First-principles data

Ga5Au2Mg4 [P2/m, monoclinic] by r2SCAN -> real permittivity ε′ at 633 nm -25, imaginary part of the dielectric constant at a wavelength of 633 nm 20
Eu3HgO [Pm-3m] by r2SCAN+rVV10 -> real permittivity ε′ at 633 nm 1.1, imaginary part of the dielectric constant at a wavelength of 633 nm 10
Sc2Cu2In [P4/mbm] by r2SCAN -> real permittivity ε′ at 633 nm -2.2, imaginary part of the dielectric constant at a wavelength of 633 nm 16
GaNi4Y4 [C2/m, monoclinic] by r2SCAN -> real permittivity ε′ at 633 nm -3.2, imaginary part of the dielectric constant at a wavelength of 633 nm 19
Ga2Pd2HfMg [P-3m1, trigonal] by r2SCAN -> real permittivity ε′ at 633 nm -3.0, imaginary part of the dielectric constant at a wavelength of 633 nm 16
CuY2N [Cmcm, orthorhombic] by r2SCAN -> real permittivity ε′ at 633 nm 4.0, imaginary part of the dielectric constant at a wavelength of 633 nm 9.0
Rh6CrW [P4/mmm, tetragonal] by r2SCAN -> real permittivity ε′ at 633 nm -4.3, imaginary part of the dielectric constant at a wavelength of 633 nm 46
Ga4Au3PtBa2 [P-4m2, tetragonal] by r2SCAN -> real permittivity ε′ at 633 nm -13, imaginary part of the dielectric constant at a wavelength of 633 nm 19
Au3MgY2 [P-3m1, trigonal] by r2SCAN -> real permittivity ε′ at 633 nm -7.3, imaginary part of the dielectric constant at a wavelength of 633 nm 7.0
BiBa2O4 [I4/mmm, tetragonal] by r2SCAN -> real permittivity ε′ at 633 nm 3.1, imaginary part of the dielectric constant at a wavelength of 633 nm 0.10
Sc3AuZn8 [R3m] by r2SCAN -> real permittivity ε′ at 633 nm -7.7, imaginary part of the dielectric constant at a wavelength of 633 nm 20
D022 Ni3V [I4/mmm, tetragonal] by r2SCAN -> real permittivity ε′ at 633 nm 12, imaginary part of the dielectric constant at a wavelength of 633 nm 64
Ga3Ru4V [I4/mmm, tetragonal] by r2SCAN -> real permittivity ε′ at 633 nm 15, imaginary part of the dielectric constant at a wavelength of 633 nm 29
CsCl-type ZnSc by r2SCAN -> real permittivity ε′ at 633 nm 1.7, imaginary part of the dielectric constant at a wavelength of 633 nm 17
Al5TaTi6 [Cmmm, orthorhombic] by r2SCAN -> real permittivity ε′ at 633 nm -0.35, imaginary part of the dielectric constant at a wavelength of 633 nm 29
U2CeO6 [Immm, orthorhombic] by r2SCAN+U -> real permittivity ε′ at 633 nm 4.6, imaginary part of the dielectric constant at a wavelength of 633 nm 0.92
titanium(IV) selenide (TiSe2) [R-3m, rhombohedral] by r2SCAN+rVV10 -> real permittivity ε′ at 633 nm -0.89, imaginary part of the dielectric constant at a wavelength of 633 nm 7.7
Cu4Hf3Si4 [Immm, orthorhombic] by r2SCAN -> real permittivity ε′ at 633 nm 12, imaginary part of the dielectric constant at a wavelength of 633 nm 19
La8CoNiRh2 [Cmmm] by r2SCAN -> real permittivity ε′ at 633 nm -5.6, imaginary part of the dielectric constant at a wavelength of 633 nm 16
RhY3Ge3 [C2/m, monoclinic] by r2SCAN -> real permittivity ε′ at 633 nm 6.1, imaginary part of the dielectric constant at a wavelength of 633 nm 12
RhMn2V3 [P4/mmm, tetragonal] by r2SCAN -> real permittivity ε′ at 633 nm -0.06, imaginary part of the dielectric constant at a wavelength of 633 nm 22
GaRh4MgSc2 [R-3m, rhombohedral] by r2SCAN -> real permittivity ε′ at 633 nm -5.0, imaginary part of the dielectric constant at a wavelength of 633 nm 16
AuY4Te2S [P2/m, monoclinic] by r2SCAN+rVV10 -> real permittivity ε′ at 633 nm 2.0, imaginary part of the dielectric constant at a wavelength of 633 nm 6.8
Zr2Cu [I4/mmm] by r2SCAN -> real permittivity ε′ at 633 nm -0.08, imaginary part of the dielectric constant at a wavelength of 633 nm 21
La3Ag2Au4 [C2/m] by r2SCAN -> real permittivity ε′ at 633 nm -7.4, imaginary part of the dielectric constant at a wavelength of 633 nm 7.8
Zn3IrZr4 [Pmmm, orthorhombic] by r2SCAN -> real permittivity ε′ at 633 nm -1.2, imaginary part of the dielectric constant at a wavelength of 633 nm 26
Cu6Si [R-3m] by r2SCAN -> real permittivity ε′ at 633 nm -7.8, imaginary part of the dielectric constant at a wavelength of 633 nm 8.0
ZnPt5Mg6 [P2/m, monoclinic] by r2SCAN -> real permittivity ε′ at 633 nm -12, imaginary part of the dielectric constant at a wavelength of 633 nm 18
La3Pd3Ge [Imm2] by r2SCAN -> real permittivity ε′ at 633 nm -5.2, imaginary part of the dielectric constant at a wavelength of 633 nm 16
Rh4MgSe8 [F-43m, cubic] by r2SCAN -> real permittivity ε′ at 633 nm 12, imaginary part of the dielectric constant at a wavelength of 633 nm 12
Pt2Pd3Sr8 [Cmmm, orthorhombic] by r2SCAN -> real permittivity ε′ at 633 nm -7.4, imaginary part of the dielectric constant at a wavelength of 633 nm 13
ScCuNaTe3 [P2_1/m, monoclinic] by r2SCAN+rVV10 -> real permittivity ε′ at 633 nm 7.3, imaginary part of the dielectric constant at a wavelength of 633 nm 7.9